First-principles data

According to ωB97M-V/SMD//B3LYP-D4 with 12 explicit outer waters, [Y(H2PO4)(H2O)7]²⁺(aq) (square antiprismatic, singlet, ligand bound by 1 phosphoryl O, protonated at phosphoryl O ×2; ligand, in any protonation state: phosphate) has a net IAO charge on the outer-sphere waters of 0.69 e.
According to ωB97M-V/SMD//B3LYP-D4 with 12 explicit outer waters, aqueous [Cu(C2O4)(OH)]²⁻ (linear, singlet, ligand bound by 1 carboxyl O; ligand, in any protonation state: oxalate) has a net IAO charge on the outer-sphere waters of -0.62 e.
At the ωB97M-V/SMD//B3LYP-D4 with 12 explicit outer waters level, aqueous [Ag(CN)4]³⁻ (tetrahedral, singlet, ligand bound by 4 C; ligand, in any protonation state: cyanide) shows a net IAO charge on the outer-sphere waters of -0.57 e.
At the ωB97M-V/SMD//B3LYP-D4 with 12 explicit outer waters level, [Zn(C3H6NO3)(H2O)4]⁺(aq) (octahedral, singlet, ligand bound by 1 amine N and 1 carboxyl O, protonated at alcohol O; ligand, in any protonation state: L-serinate) shows a net IAO charge on the outer-sphere waters of 0.23 e.
According to ωB97M-V/SMD//B3LYP-D4 with 12 explicit outer waters, [Mn(C3H4N2)(OH)(H2O)4]⁺(aq) (octahedral, sextet, ligand bound by 1 ring N, protonated at ring N; ligand, in any protonation state: pyrazole) has a net IAO charge on the outer-sphere waters of 0.18 e.
According to ωB97M-V/SMD//B3LYP-D4 with 12 explicit outer waters, the aqueous [Pd(C2O4)(H2O)2] complex (square planar, singlet, ligand bound by 2 carboxyl O; ligand, in any protonation state: oxalate) has a net IAO charge on the outer-sphere waters of 0.20 e.
At the ωB97M-V/SMD//B3LYP-D4 with 12 explicit outer waters level, the aqueous [MnCl3(H2O)3] complex (octahedral environment, total spin 2) shows a net IAO charge on the outer-sphere waters of 0.31 e.
According to ωB97M-V/SMD//B3LYP-D4 with 12 explicit outer waters, aqueous [In(C2H3N)(H2O)5]³⁺ (octahedral, singlet, ligand bound by 1 N; ligand, in any protonation state: acetonitrile) has a net IAO charge on the outer-sphere waters of 0.82 e.
At the ωB97M-V/SMD//B3LYP-D4 with 12 explicit outer waters level, [Ru(C2H3N3)(H2O)5]²⁺(aq) (octahedral, singlet, ligand bound by 1 ring N, protonated at ring N; ligand, in any protonation state: 1,2,4-triazole) shows a net IAO charge on the outer-sphere waters of 0.42 e.
At the ωB97M-V/SMD//B3LYP-D4 with 12 explicit outer waters level, [SnF(OH)4(H2O)]⁻ in aqueous solution (singlet with an octahedral ligand arrangement) shows a net IAO charge on the outer-sphere waters of -0.34 e.
According to ωB97M-V/SMD//B3LYP-D4 with 12 explicit outer waters, aqueous [CrOF5]⁻ (octahedral, singlet) has a net IAO charge on the outer-sphere waters of -0.14 e.
At the ωB97M-V/SMD//B3LYP-D4 with 12 explicit outer waters level, aqueous [Cu(H3SiO4)(H2O)] (linear, singlet, ligand bound by 1 O, protonated at O ×3; ligand, in any protonation state: silicate) shows a net IAO charge on the outer-sphere waters of 0.05 e.
According to ωB97M-V/SMD//B3LYP-D4 with 12 explicit outer waters, [Co(C2H3N4)(H2O)5]⁺(aq) (octahedral, quartet, ligand bound by 1 ring N; ligand, in any protonation state: 3-amino-1,2,4-triazole) has a net IAO charge on the outer-sphere waters of 0.16 e.
At the ωB97M-V/SMD//B3LYP-D4 with 12 explicit outer waters level, [AsO2(HO2)(OH)]⁻ in aqueous solution (tetrahedral, singlet, ligand bound by 1 O, protonated at O; ligand, in any protonation state: peroxide) shows a net IAO charge on the outer-sphere waters of -0.17 e.
According to ωB97M-V/SMD//B3LYP-D4 with 12 explicit outer waters, [TeOF2(OH)3]⁻ in aqueous solution (singlet with an octahedral ligand arrangement) has a net IAO charge on the outer-sphere waters of -0.08 e.
At the ωB97M-V/SMD//B3LYP-D4 with 12 explicit outer waters level, [AuCl(H2O)3]²⁺(aq) (S = 0 state in square-planar geometry) shows a net IAO charge on the outer-sphere waters of 0.82 e.
According to ωB97M-V/SMD//B3LYP-D4 with 12 explicit outer waters, [In(CH3N5)(OH)2(H2O)3]⁺(aq) (octahedral, singlet, ligand bound by 1 ring N, protonated at ring N; ligand, in any protonation state: 5-aminotetrazolate) has a net IAO charge on the outer-sphere waters of 0.27 e.
According to ωB97M-V/SMD//B3LYP-D4 with 12 explicit outer waters, [Cr(C3H4N2)(OH)(H2O)4]²⁺(aq) (octahedral, quartet, ligand bound by 1 ring N, protonated at ring N; ligand, in any protonation state: imidazole) has a net IAO charge on the outer-sphere waters of 0.54 e.
At the ωB97M-V/SMD//B3LYP-D4 with 12 explicit outer waters level, aqueous [MoF6(H2O)] (capped trigonal prismatic, singlet) shows a net IAO charge on the outer-sphere waters of 0.23 e.
According to ωB97M-V/SMD//B3LYP-D4 with 12 explicit outer waters, the [MoO2(HPO4)(H2PO4)(OH)(H2O)]²⁻ anion in water (octahedral, singlet, ligand bound by 2 phosphoryl O, protonated at phosphoryl O ×3; ligand, in any protonation state: phosphate) has a net IAO charge on the outer-sphere waters of -0.31 e.
At the ωB97M-V/SMD//B3LYP-D4 with 12 explicit outer waters level, the aqueous [Hf(H2PO2)(OH)3(H2O)2] complex (octahedral, singlet, ligand bound by 1 O; ligand, in any protonation state: hypophosphite) shows a net IAO charge on the outer-sphere waters of 0.00 e.
At the ωB97M-V/SMD//B3LYP-D4 with 12 explicit outer waters level, the [VO2F2(OH)]²⁻ anion in water (trigonal bipyramidal, S = 0) shows a net IAO charge on the outer-sphere waters of -0.48 e.
At the ωB97M-V/SMD//B3LYP-D4 with 12 explicit outer waters level, the aqueous [Cd(HO2)2(H2O)5] complex (capped trigonal prismatic, singlet, ligand bound by 2 O, protonated at O ×2; ligand, in any protonation state: peroxide) shows a net IAO charge on the outer-sphere waters of -0.05 e.
According to ωB97M-V/SMD//B3LYP-D4 with 12 explicit outer waters, [Hg(NH3)4]²⁺(aq) (tetrahedrally coordinated, S = 0 state) has a net IAO charge on the outer-sphere waters of 0.19 e.